Within transition-state theory with Eckart tunneling on r2SCAN-D4//ωB97X-D3(BJ), the gas-phase reaction between MoBr4 and CH3 yielding MoBr3 and CH3Br by abstraction (remark: not checked against measurements) is found to have a log10 rate constant (cm3 molecule-1 s-1, 100 °C, high-P limit) of -13.8, a log10 rate constant (cm3 molecule-1 s-1, 200 °C, high-P limit) of -13.4, a log10 rate constant (cm3 molecule-1 s-1, 300 °C, high-P limit) of -13.1 and a log10 rate constant (cm3 molecule-1 s-1, 400 °C, high-P limit) of -12.9.
the gas-phase reaction HfCpCl3 + SiH3NHSiH3 → Hf(N(SiH3)2)CpCl2 + HCl (second reactant: a molecular model of an imide bridge; surface modeled: silicon nitride) was studied in transition-state theory with Eckart tunneling on r2SCAN-D4//ωB97X-D3(BJ) (remark: not checked against measurements), where its log10 rate constant (cm3 molecule-1 s-1, 100 °C, high-P limit) equals -26.5, its log10 rate constant (cm3 molecule-1 s-1, 200 °C, high-P limit) equals -24.4, its log10 rate constant (cm3 molecule-1 s-1, 300 °C, high-P limit) equals -23.0 and its log10 rate constant (cm3 molecule-1 s-1, 400 °C, high-P limit) equals -22.0.
Within transition-state theory with Eckart tunneling on r2SCAN-D4//ωB97X-D3(BJ), gas-phase silyl group transfer between RhCl(CO)2 and Si2H6 producing Rh(SiH3)(CO)2 and SiH3Cl (remark: not checked against measurements; in ωB97M-V at 300 °C it's limited by collisions, so only an upper bound; overstated, as the saddle lies below the reactants) is found to have a log10 rate constant (cm3 molecule-1 s-1, 100 °C, high-P limit) of -9.5, a log10 rate constant (cm3 molecule-1 s-1, 200 °C, high-P limit) of -9.4, a log10 rate constant (cm3 molecule-1 s-1, 300 °C, high-P limit) of -9.4 and a log10 rate constant (cm3 molecule-1 s-1, 400 °C, high-P limit) of -9.4.
the gas-phase reaction HfCl4 + cyclo[OSiH2OSiH2OSiH2OSiH2] → Hf(OSiH2OSiH2OSiH2OSiH2Cl)Cl3 (second reactant: a molecular model of a siloxane ring of four Si; surface modeled: silica) was studied in transition-state theory with Eckart tunneling on PW6B95-D3(BJ)//ωB97X-D3(BJ) (remark: not checked against measurements; another of the model's groups binds in the highest saddle, which may lie too low), where its log10 rate constant (cm3 molecule-1 s-1, 100 °C, high-P limit) equals -18.5, its log10 rate constant (cm3 molecule-1 s-1, 200 °C, high-P limit) equals -17.9, its log10 rate constant (cm3 molecule-1 s-1, 300 °C, high-P limit) equals -17.5 and its log10 rate constant (cm3 molecule-1 s-1, 400 °C, high-P limit) equals -17.1.
Within transition-state theory with Eckart tunneling on PBE0-D3(BJ)//ωB97X-D3(BJ), the gas-phase reaction Al(CH3CH(CH3)O)(CH3)2 + cyclo[NHSiH2NHSiH2] → Al(cyclo[NSiH2NHSiH2])(CH3)2 + CH3CH(CH3)OH (second reactant: a molecular model of a silazane ring of two Si; surface modeled: silicon nitride) (remark: not checked against measurements; a structure keeps a stray imaginary mode; overstated, as the saddle lies below the reactants) is found to have a log10 rate constant (cm3 molecule-1 s-1, 100 °C, high-P limit) of -12.4, a log10 rate constant (cm3 molecule-1 s-1, 200 °C, high-P limit) of -11.9, a log10 rate constant (cm3 molecule-1 s-1, 300 °C, high-P limit) of -12.1 and a log10 rate constant (cm3 molecule-1 s-1, 400 °C, high-P limit) of -12.6.
the homogeneous gas-phase protolytic reaction between Al(C2H5)3 and CH3OH producing Al(C2H5)2(CH3O) and C2H6 was studied in transition-state theory with Eckart tunneling on ωB97M-V//ωB97X-D3(BJ) (remark: this method missed its lab check on rates; overstated, as the saddle lies below the reactants), where its log10 rate constant (cm3 molecule-1 s-1, 100 °C, high-P limit) equals -11.9, its log10 rate constant (cm3 molecule-1 s-1, 200 °C, high-P limit) equals -12.5, its log10 rate constant (cm3 molecule-1 s-1, 300 °C, high-P limit) equals -12.8 and its log10 rate constant (cm3 molecule-1 s-1, 400 °C, high-P limit) equals -12.9.
the gas-phase insertion SiH3N(CH3)2 + SiCl2 → CH3N(CH3)SiH2SiHCl2 was studied in transition-state theory with Eckart tunneling on PBE0-D3(BJ)//ωB97X-D3(BJ) (remark: the same calculation in ωB97M-V missed its lab check on rates; may be far slower at low pressure), where its log10 rate constant (cm3 molecule-1 s-1, 100 °C, high-P limit) equals -16.7, its log10 rate constant (cm3 molecule-1 s-1, 200 °C, high-P limit) equals -16.4, its log10 rate constant (cm3 molecule-1 s-1, 300 °C, high-P limit) equals -16.2 and its log10 rate constant (cm3 molecule-1 s-1, 400 °C, high-P limit) equals -16.0.
the gas-phase reaction MoOF4 + HOSiH2OSiH2OH → MoO(OSiH2OSiH2OH)F3 + HF (path: proton relay through the neighboring OH; second reactant: a molecular model of a pair of neighbouring silanols; surface modeled: silica) was studied in transition-state theory with Eckart tunneling on PW6B95-D3(BJ)//ωB97X-D3(BJ) (remark: not checked against measurements; the direct proton transfer may be lower; overstated, as the saddle lies below the reactants), where its log10 rate constant (cm3 molecule-1 s-1, 100 °C, high-P limit) equals -16.8, its log10 rate constant (cm3 molecule-1 s-1, 200 °C, high-P limit) equals -16.8, its log10 rate constant (cm3 molecule-1 s-1, 300 °C, high-P limit) equals -16.7 and its log10 rate constant (cm3 molecule-1 s-1, 400 °C, high-P limit) equals -16.7.